Relaxed structures from a DFT study of a free-standing 0.62 nm thick (110) film of CoSi (P213); 12 atomic layers, both faces Si-terminated and cut 0.58 Å above the next Co/Si layer, with 3.7 Cl atoms/nm² adsorbed in an ordered layer on the top face

They can include metastable forms, forms that only their symmetry keeps from distorting, and reference structures, such as a clean host or a free molecule. Many lattices were held, and may come from another functional.

A film (1 Cl, 8 Co and 8 Si atoms), relaxed in PBEsol:
17
Lattice="4.3833 0 0 0 6.1989 0 0 0 20.8" pbc="T T F"
Si 1.608 4.509 7.569
Si 0.665 2.08 8.088
Co 3.818 3.984 8.147
Co 2.823 1.643 8.745
Co 0.699 6.162 8.937
Si 2.937 5.672 9.477
Co 1.585 3.758 9.721
Si 3.749 3.131 10.234
Si 1.538 1.528 10.558
Co 3.807 0.918 11.108
Si 0.758 5.218 11.26
Co 2.911 4.709 11.759
Co 0.663 3.075 12.15
Co 1.655 0.666 12.612
Si 2.864 2.58 12.708
Si 3.816 0.057 13.209
Cl 4.214 3.123 14.381

A film (1 Cl, 8 Co and 8 Si atoms), relaxed in PBEsol:
17
Lattice="4.3833 0 0 0 6.1989 0 0 0 20.8" pbc="T T F"
Si 1.556 4.544 7.527
Si 0.642 2.093 8.093
Co 3.771 3.995 8.1
Co 2.79 1.626 8.769
Co 0.653 6.174 8.965
Si 2.902 5.662 9.482
Co 1.579 3.772 9.653
Si 3.72 3.134 10.173
Si 1.509 1.495 10.618
Co 3.733 0.882 11.177
Si 0.73 5.208 11.236
Co 2.85 4.64 11.778
Co 0.61 3.043 11.996
Si 2.853 2.586 12.658
Co 1.608 0.594 12.765
Si 3.823 6.033 13.203
Cl 2.224 1.978 14.677

A film (1 Cl, 8 Co and 8 Si atoms), relaxed in PBEsol:
17
Lattice="4.3833 0 0 0 6.1989 0 0 0 20.8" pbc="T T F"
Si 1.498 4.526 7.555
Si 0.575 2.083 8.09
Co 3.711 3.987 8.114
Co 2.725 1.632 8.764
Co 0.595 6.168 8.963
Si 2.838 5.664 9.475
Co 1.506 3.766 9.698
Si 3.671 3.135 10.184
Si 1.435 1.5 10.598
Co 3.672 0.895 11.148
Si 0.657 5.223 11.266
Co 2.795 4.67 11.764
Co 0.561 3.063 12.063
Si 2.79 2.591 12.557
Co 1.545 0.622 12.749
Si 3.718 6.083 13.214
Cl 1.433 2.368 14.359

A film (1 Cl, 8 Co and 8 Si atoms), relaxed in PBEsol:
17
Lattice="4.3833 0 0 0 6.1989 0 0 0 20.8" pbc="T T F"
Si 1.484 4.535 7.578
Si 0.568 2.091 8.123
Co 3.698 3.986 8.164
Co 2.72 1.626 8.812
Co 0.575 6.172 8.982
Si 2.822 5.663 9.515
Co 1.501 3.781 9.717
Si 3.634 3.129 10.241
Si 1.413 1.526 10.614
Co 3.682 0.873 11.19
Si 0.63 5.193 11.305
Co 2.759 4.639 11.858
Co 0.518 3.029 12.065
Co 1.507 0.701 12.745
Si 2.758 2.582 12.734
Si 3.517 6.172 13.209
Cl 0.479 0.214 14.815

A film (1 Cl, 8 Co and 8 Si atoms), relaxed in r2SCAN:
17
Lattice="4.3833 0 0 0 6.1989 0 0 0 20.8" pbc="T T F"
Si 1.484 4.536 7.571
Si 0.57 2.096 8.127
Co 3.7 3.988 8.161
Co 2.723 1.628 8.815
Co 0.574 6.173 8.981
Si 2.823 5.662 9.512
Co 1.504 3.781 9.711
Si 3.638 3.13 10.241
Si 1.419 1.527 10.611
Co 3.687 0.873 11.195
Si 0.629 5.195 11.303
Co 2.756 4.642 11.861
Co 0.521 3.029 12.059
Co 1.516 0.705 12.746
Si 2.761 2.583 12.728
Si 3.517 6.169 13.209
Cl 0.444 0.194 14.836

A film (1 Cl, 8 Co and 8 Si atoms, net moment 3.2 μB), relaxed in r2SCAN:
17
Lattice="4.3833 0 0 0 6.1989 0 0 0 20.8" pbc="T T F"
Si 1.49 4.508 7.572
Si 0.574 2.096 8.126
Co 3.702 3.957 8.167
Co 2.741 1.615 8.782
Co 0.606 6.186 8.971
Si 2.837 5.638 9.503
Co 1.502 3.769 9.726
Si 3.638 3.14 10.265
Si 1.428 1.551 10.615
Co 3.692 0.886 11.147
Si 0.624 5.199 11.31
Co 2.757 4.655 11.852
Co 0.514 3.039 12.093
Co 1.497 0.704 12.736
Si 2.749 2.592 12.743
Si 3.516 6.191 13.196
Cl 0.399 0.186 14.861
